We ran PBEsol ΔSCF on r2SCAN+rVV10 geometries on a C atom (in a molecule with no bond to the surface; bonded to 3 H and C; C-C 1.50 Å; one of 2 alike) of intact adsorbed (2,4-dimethylpentadienyl)(ethylcyclopentadienyl)ruthenium on non-crystalline SiO$_{2}$ carrying 4.1 OH per nm² of surface (coverage 0.69 per nm²) (remark: not checked against measurements; one small patch, and a learned potential made the glass; the surface is metastable, as it has a lower form) and found that its core-level C 1s binding-energy shift (relative to C bonded to 3 H and C in gaseous Ru(EtCp)(dmpd), 1.51 Å from its heavy neighbour) is 0.03 eV.

When the gas-phase reaction GaH2(NCO) → GaH2 + NCO is calculated with PBE0-D3(BJ), the reactant Ga-N distance to the leaving group is 1.834 Å, the Σ(Wiberg-Mayer bond orders) to the leaving ligand is 0.82, the reciprocal of the compliance constant of the bond that breaks is 289 N/m, the net Bader charge on the leaving group in the reactant is -0.67 e and the D$_{e}$ (frozen fragment geometries) is 457 kJ mol⁻¹.

When AuCu3-type ScPd$_{3}$ (averaged over orientations, single crystal with fully diffuse surfaces) is calculated with r2SCAN + a Boltzmann size-effect model (remark: not checked against measurements; its bulk resistivity comes from a calculation that missed its lab check), the thin-film resistivity at 295 K and 5 nm thickness is 25.9 micro-ohm cm, the thin-film resistivity at 295 K and 10 nm thickness is 19.0 micro-ohm cm, the thin-film resistivity at 295 K and 20 nm thickness is 15.2 micro-ohm cm and the thin-film resistivity at 295 K and 50 nm thickness is 12.7 micro-ohm cm.

We ran rev-vdW-DF2 on the dissociation of adsorbed SiBr$_{3}$CH$_{3}$ into adsorbed SiBr$_{3}$ and CH$_{3}$ on Si-terminated C49 TiSi$_{2}$(021) (lattice parameters a < c < b) (remark: this method missed its lab check) and found that its reaction barrier measured from the adsorbed reactant is 1.64 eV and its apparent activation barrier, referenced to the gas-phase reactant is 1.19 eV.

When an In atom (bonded to 5 O at 2.09 to 2.41 Å) in InGaZnO$_{4}$ with an amorphous structure (defect-free, quenched sample 6) is calculated with HSE06 on r2SCAN geometries (remark: such values missed their lab check, which had only other elements; a learned potential made the glass), the quadrupole coupling constant C_Q of ¹¹⁵In is -252 MHz.

When the (Sr$_{\mathrm{Hf}}$–H$_{\mathrm{i}}$) defect complex in monoclinic HfO$_{2}$ [No. 14] (net spin 1 μB at charge +2 and 0 μB at charge +1, in a metastable form at charge +1) is calculated with hybrid DFT (HSE06) (remark: such barriers missed their lab check, and real ones can be far lower), the classical e⁻ capture barrier (CCD curve crossing, q$_{initial}$ = +2) is 2.48 eV.

We ran RPA+rSE@PBEsol//r2SCAN+rVV10 on EtOH adsorbed on bare Ge(100), with buckled dimers (p(2×2)) (coverage 0.78 per nm², intact) (remark: this method missed its lab check) and found that its adsorbate binding energy E$_{b}$ (more negative = stronger binding) is -0.93 eV.

When a C dangling bond (backed by three Si, a C adatom on the hollow site) near the interface of SiO2 on the polar faces of 4H-SiC (model 4) (0.4 Å into the amorphous SiO2 from interface 1, the Si face, (0001), of 4H-SiC against SiO2, Fermi level at the VBM of 4H-SiC, against H2 molecules) is calculated with DFT (r2SCAN) (remark: one site in one model; not checked against measurements), the formation energy relative to the H-passivated site (q = +1) is 2.44 eV, the formation energy relative to the H-passivated site (q = 0) is 2.26 eV and the formation energy relative to the H-passivated site (q = -1) is 3.95 eV.

We ran DFT (PBEsol) on C11b WSi$_{2}$ with S substituted on W sites at the (112)[1$\bar{1}$0] symmetric tilt grain boundary (one solute atom per 0.82 nm²) (remark: not checked against measurements; the solute relaxes over 1 Å off that site) and found that its segregation energy at the most stable site, relative to a substitutional site in bulk WSi$_{2}$ (negative = favorable segregation) is -1.97 eV.

We ran transition-state theory on HSE06-D3(BJ)//r2SCAN+rVV10 on the reaction N-H* + Hf(NMe2)4 → N-Hf(NMe2)3* + HNMe2 (Hf(NMe2)4 = tetrakis(dimethylamido)hafnium) at a full inhibitor layer of 2,2,6,6-tetramethyl-3,5-heptanedione (enol) (bound by Hthd + NH2* → C11H19O2* + NH3; 1.7 per nm²) on amorphous Si$_{3}$N$_{4}$ with 4.3 NH$_{2}$ and 4.3 NH per 100 Å² of surface (1.16 nm² cell, gas at 10 Pa) (remark: not checked against measurements; from a constrained structure, not a true saddle; its edge-sharing tetrahedra may be unusually reactive; one patch of a glass that a learned potential made; the slab has a lower form; with estimated vibrations) and found that its E$_{a}$(from adsorbed state, 250 °C) in the Arrhenius rate law is 6.17 eV, its lg(k/s⁻¹) for the reaction starting from the adsorbed state, 250 °C is -50.9 and its decadic logarithm of the reaction probability per incident molecule at 250 °C is -64.4.

When the reaction OH* + phenol → OPh* + H2O on non-crystalline Al$_{2}$O$_{3}$ with 7.2 surface OH groups per square nanometer (1.11 nm² cell) is calculated with r2SCAN+rVV10 (remark: one patch of a glass that a learned potential made; the slab has a lower form), the Bader charge of the reacting Al atom at the transition state is 2.59 e and the Bader charge of the reacting H atom at the transition state is 0.63 e.

When the aqueous reaction Si(OH)2(OSiH3)(CH(CH3)2) + H2O → Si(OH)3(CH(CH3)2) + SiH3(OH) (undissociated molecules at 1 mol/L in pure water, no explicit solvent) is calculated with PBE0-D3(BJ)/SMD//B3LYP-D4 (remark: checked against only a few measurements), the Gibbs free energy of reaction at 25 °C is 7.6 kJ mol⁻¹.

We ran CCSD(T)//ωB97X-D3(BJ) on the gas-phase dissociation AsHEt → AsH + C2H5 (remark: not checked against measurements) and found that its bond dissociation energy at 0 K is 2.33 eV.

When an In atom (bonded to 5 O; to 6 O without the defect; 3.87 Å from the defect) at interstitial H (charge -1; as H on metal; nearest metals Zn at 1.6 Å, In at 1.9 Å, Ga at 2.8 Å, In at 2.9 Å and In at 2.9 Å) in amorphous 1:2:1 indium-gallium-zinc oxide is calculated with HSE06 on r2SCAN geometries (remark: such values missed their lab check, which had only other elements; a learned potential made the glass; usually not the lowest form at this charge), the quadrupole coupling constant C_Q of ¹¹⁵In is -374 MHz.

We ran RPBE//r2SCAN+rVV10 on the reaction I(g) → I(surface) on I/Ir(111) with 11.8 I atoms nm⁻² adsorbed on the originally clean surface (0.76 nm² cell) (remark: r2SCAN+rVV10 missed its lab check; a rebuilt layer, which a real surface needn't reach) and found that its mean energy change of the reaction on going from zero to this coverage is -1.34 eV.

We ran RPBE//r2SCAN+rVV10 on the reaction La* + F* + HCOOH(g) → La(HCOO)* + HF(g) at a top La atom (originally bonded to 9 F) on LaF3(0001) (1.33 nm² cell) (remark: not checked against measurements) and found that its ΔE$_{uptake}$ of the ligand is 0.41 eV.

We ran optB88-vdW//r2SCAN+rVV10 on (cyclopentadienyl)trimethoxohafnium adsorbed on clean (100) surface of TiN (1.16 nm² cell) (remark: not checked against measurements; crowded by its periodic images) and found that its molecular adsorption energy (negative if bound) is -3.16 eV.

When the gas-phase reaction Ni(hfac)2 → Ni(hfac) + hfac (hfac: hexafluoroacetylacetonato) is calculated with ωB97M(2)//PBE0-D3(BJ) (remark: not checked against measurements; a ground state's spin is unsure), the bond dissociation enthalpy at 298 K is 345.1 kJ mol⁻¹.

When the gas-phase dissociative electron attachment e⁻ + SiCl2(OMe) → SiCl2⁻ + OCH3 is calculated with B2GP-PLYP-D3(BJ)//ωB97X-D3(BJ) (remark: not checked against measurements), the minimum energy thermochemically required for the reaction at 0 K is 1.93 eV.

When an O atom (bonded to 3 In and 1 Zn; 2.80 Å from the defect) at interstitial H (charge -1; as H on metal; nearest metals Zn at 1.8 Å, In at 2.0 Å, In at 2.1 Å, Zn at 3.2 Å and In at 3.3 Å) in amorphous 10:1:1 indium-gallium-zinc oxide is calculated with DFT (r2SCAN) (remark: such values missed their lab check; a learned potential made the glass; usually not the lowest form at this charge), the nuclear quadrupole coupling constant C_Q of ¹⁷O is 2.39 MHz and the asymmetry parameter η of the electric field gradient tensor is 0.50.

We ran harmonic transition-state theory on RPBE//rev-vdW-DF2 on CCCCC* → CCC* + C2* on Si-terminated CoSi$_{2}$(111) (remark: the surface itself rearranges) and found that its lg(k$_{fwd}$/s⁻¹) at 200 °C is -2.3, its lg(k$_{fwd}$/s⁻¹) at 300 °C is 0.5, its lg(k$_{fwd}$/s⁻¹) at 400 °C is 2.5 and its log10 of the reverse reaction rate per site in s⁻¹ at unit coverages and 300 °C is 7.4.

We ran HSE06-D3(BJ)//r2SCAN+rVV10 on the reaction O-H* + Mo(cht)(CO)3 → O-Mo(CO)3(cht·H)* (Mo(cht)(CO)3 = tricarbonyl(cycloheptatriene)molybdenum) on a-MoO$_{3}$ with 4.1 OH/nm² (Mo native oxide model) (1.46 nm² cell) (remark: r2SCAN+rVV10 missed its lab check on barriers; an electron probably moves on adsorption; its electronic state is in doubt; one patch of a glass that a learned potential made) and found that its activation energy from the adsorbed state is 2.11 eV.

We ran rev-vdW-DF2 on the reaction cyclo[CH(SiCl3)CHCHCHCH]* → (Cp)* + SiCl3* on Ru/Si-terminated CsCl-type RuSi(110) and found that its d(Si–C) at the transition state for the bond being cleaved is 2.53 Å, its magnitude of the TS imaginary frequency with the slab atoms held fixed is 130 1/cm, its total net Bader charge of the adsorbed species in the TS geometry is -0.66 e and its zero-point energy correction to the forward activation energy is -0.08 eV.

We ran HSE06 ΔSCF on r2SCAN geometries on an O atom (neighbours Zn at 1.91 Å (which has 4 O), Ga at 1.94 Å (4 O), Zn at 1.95 Å (4 O), Zn at 2.00 Å (3 O); 2.83 Å from the defect) at an O vacancy holding one H (charge +1; as H on metal; the missing O was bonded to 4 Zn; nearest metals Zn at 1.8 Å, Zn at 1.9 Å, Zn at 1.9 Å, Zn at 2.7 Å and Ga at 3.8 Å) in a-Ga-Zn-O (cation ratio Ga:Zn = 1:5) (remark: not checked against measurements; a learned potential made the glass; without the cell's charged background, about 0.2 eV higher per unit of positive charge) and found that its oxygen 1s core-level binding energy minus its mean value in the film without defects is 0.86 eV.

We ran scalar-relativistic r2SCAN on the H–Te pair (neutral atoms, isolated) (lowest electronic state found, the interaction energy over the bare nuclei's repulsion) (remark: not checked against measurements) and found that its screening function Φ(R = 1.2 Å) is 0.00132, its screening function Φ(R = 1.3 Å) is -0.00179 and its screening function Φ(R = 1.4 Å) is -0.00396.

We ran ωB97M-V//r2SCAN+rVV10 on the reaction C2H5* + H* → C2H6(g) (recombinative desorption) at two bonded surface atoms (Ga-C2H5 and N-H) on otherwise clean GaN(10-10) (1.32 nm² cell) (remark: not checked against measurements) and found that its ΔE to the non-interacting products (reaction energy) is 1.85 eV, its surface reaction energy excluding product desorption is 1.41 eV and its product desorption energy is 0.44 eV.

We ran a mean-field microkinetic model on RPBE//rev-vdW-DF2 (worse than guessing on published processes) on thermally activated ALD of IrSi using Ir(CH$_{2}$CHCH$_{2}$)$_{3}$/SiH$_{3}$N(CH$_{3}$)$_{2}$ cycles on IrSi(011) terminated by silicon (cell edges b < a < c) (doses: 10 Pa for 2 s then 100 Pa for 10 s, with 5 s purges) (remark: this model missed its lab check; growth from the precursor alone may be false; the model has no sink for the precursor's carbon, so any that stays limits growth; no growth of IrSi; that may be false, as this functional puts deposition too far uphill; not yet steady) and found that its net Ir gain per ALD cycle at a substrate temperature of 100 °C is 0.00 atoms/nm² and its net Si gain per ALD cycle at a substrate temperature of 100 °C is 0.00 atoms/nm².

When the gas-phase dissociative electron attachment e⁻ + Rh(NMe2)2 → Rh(NMe2) + NMe2⁻ is calculated with r2SCAN-D4//ωB97X-D3(BJ) (remark: not checked against measurements), the minimum energy thermochemically required for the reaction at 0 K is 2.34 eV.

We ran r2SCAN+rVV10//rev-vdW-DF2 on the NH$_{2}$ adlayer on the Mo/Si-terminated (110) surface of tetragonal MoSi$_{2}$ (1.25 nm² cell) (remark: not checked against measurements; the surface itself rearranges; at best metastable in rev-vdW-DF2; lies above a mixture of thinner and denser layers in rev-vdW-DF2) and found that its adsorbate formation energy averaged over the layer, 13.6 nm⁻², with chemical potentials set by NH$_{3}$(g) and H$_{2}$(g) is -0.14 eV.

When atomic C adsorbed on Al/Sc-terminated Al3Sc(111) precovered with 13.8 Al per nm² (1.16 nm² cell) is calculated with optB88-vdW//rev-vdW-DF2 (remark: the same calculation in rev-vdW-DF2 missed its lab check on clean surfaces; an adsorbed atom has sunk below the surface), the adsorption energy difference from the bare surface (positive if weaker) is -0.06 eV.

We ran ωB97X-D3(BJ) on gaseous MoSCl⁻ (quintet, anion of: chlorosulfidomolybdenum) and found that its ZPE is 0.055 eV.

When one W atom on free-standing monolayer h-BN with a four-atom hole (one N and its three neighbours) whose 6 rim atoms are replaced by O (where it lands) is calculated with r2SCAN+rVV10, the Q$_{B}$(W) is 0.08 e, the Hirshfeld magnetic moment of W is 5.60 μ_B, the spin moment of the whole cell (N↑ − N↓) is 6 μ_B, the minimum W–O distance is 3.13 Å and the minimum W–B distance is 3.43 Å.